DFT results

1. Ca2InRhO6 (space group P21/c), (010) surface, ending in O over O and Ca, from the bulk band edges: r2SCAN E_vac − E_VBM 5.69 eV